| Crystal | System | Functional | Remark | N$_{contacts}$/A for O(film)–Pt(electrode) [per nm²] | Shortest distance from a film oxygen atom to an electrode platinum atom [angstrom] | Average O–Pt contact length (O in the film, Pt in the electrode) [angstrom] | N$_{contacts}$/A for Hf(film)–Pt(electrode) [per nm²] | Shortest distance from a film hafnium atom to an electrode platinum atom [angstrom] | Average Hf–Pt contact length (Hf in the film, Pt in the electrode) [angstrom] |
|---|---|---|---|---|---|---|---|---|---|
| a shorted capacitor of polar (Pca21) Hf0.5Zr0.5O2 (111) between Pt(111) electrodes | 8 cation planes thick, ordered alloy, fcc Pt strained to fit the film, abrupt single-domain model, polarization counted from cubic fluorite, at the interface that the polarization points toward | r2SCAN+rVV10 | not checked against measurements; an electrode reconstructed | 4.4 | 2.07 | 2.07 | 13.3 | 2.87 | 3.28 |